Computed values

We ran DD-PBE0 on an interstitial H2 in amorphous InGaZnO_x (In:Ga:Zn = 1:3:2) (Fermi level at the conduction band minimum, against H2 gas) (remark: a learned potential made the glass; not checked against measurements) and found that its spread (1σ) in formation energy over sites adjacent to voids for H2 that stays intact at charge 0 is 0.09 eV. When the etch step (*O)3Si(OH) + HCl(g) → (*O)3SiCl + H2O(g) (HCl replacing OH) on amorphous SiO2 surface bearing 4.1 OH per square nanometre (at a site where one Si atom starts bonded to O at 1.60, O at 1.63, O at 1.64, O at 1.64 Å, 1.45 nm² cell) is calculated with RPBE//r²SCAN+rVV10 (remark: r2SCAN+rVV10 missed its lab check on barriers; one patch of a glass that a learned potential made; one site of one small amorphous model; the surface is metastable, as it has a lower form), the activation barrier relative to the adsorbed state is 1.17 eV, the transition-state energy relative to the separated reactants is 1.14 eV and the reverse barrier from the adsorbed products is 0.49 eV. When an O atom (bonded to 3 In and 1 Zn at 2.08 to 2.33 Å) in amorphous-phase InGaZnO4 (defect-free, quenched sample 3) is calculated with r²SCAN with semicore states (remark: such values missed their lab check; a learned potential made the glass), the nuclear quadrupole coupling constant C_Q of ¹⁷O is 3.39 MHz. When the recoil ejection of SiH from the surface of dimerized Si0.5Ge0.5(100) (2×1) with one H adsorbed on every dimer atom (kick 25° from the outward normal at a random open azimuth to the group SiH as a whole, which has 3 Si-Ge bonds to the surface and whose Si lies 1.47 Å below the highest atom, 1.22 nm² cell at 0 K, one trajectory after a recoil of 8.095 eV) is calculated with r²SCAN molecular dynamics, the backward pull on the SiH unit 8.74 fs into the trajectory is 3.41 eV/Å, the backward pull on the SiH unit 16.92 fs into the trajectory is 4.24 eV/Å, the backward pull on the SiH unit 29.1 fs into the trajectory is 2.40 eV/Å, the backward pull on the SiH unit 45.59 fs into the trajectory is 1.45 eV/Å, the backward pull on the SiH unit 68.07 fs into the trajectory is 0.63 eV/Å and the backward pull on the SiH unit 100.56 fs into the trajectory is 0.17 eV/Å. We ran LDA on a SrTiO3-based perovskite alloy with 1 La on the Sr sublattice and 1 Al on the Ti sublattice per 4 formula units (lowest arrangement found, (111) film at -2% biaxial strain, space group P1, pseudocubic axes a ≤ b ≤ c) (remark: not checked against measurements; for one orientation of the dopants; the cell is polar, so this may be a frozen ferroelectric's response; omits the quantum motion that keeps real SrTiO3 non-polar; includes local shifts around the defects) and found that its ionic polarisation (point-charge model, formal valences) is 1.5 μC/cm2. We ran r²SCAN-D4//ωB97X-D3(BJ) on the gas-phase dissociative ionization e⁻ + Mo(vinyl)F5 → MoF5⁺ + C2H3 + 2 e⁻ (remark: not checked against measurements) and found that its reaction threshold energy from thermochemistry at 0 K is 11.26 eV. We ran PBEsol on BaCu8P4 [I4/m] (r2SCAN structure) and found that its specific Sharvin conductance, (001) plane is 0.485 ×10¹⁵ S/m², its specific Sharvin conductance, (100) plane is 0.277 ×10¹⁵ S/m², its specific Sharvin conductance, (110) plane is 0.282 ×10¹⁵ S/m², its specific Sharvin conductance, (101) plane is 0.472 ×10¹⁵ S/m² and its specific Sharvin conductance, (111) plane is 0.460 ×10¹⁵ S/m². When the gas-phase reaction Pt(Me-amd)2 → Pt(Me-amd) + Me-amd (Me-amd: N,N'-dimethylacetamidinato) is calculated with a collision-limit estimate on ωB97M-V//PBE0-D3(BJ) (remark: not checked against measurements; unsure, as CCSD(T) disagrees), the upper-bound log10 k(p→∞) at 200 °C, with k in s⁻¹ is -28.0, the upper-bound log10 k(p→∞) at 300 °C, with k in s⁻¹ is -19.3 and the upper-bound log10 k(p→∞) at 400 °C, with k in s⁻¹ is -13.2.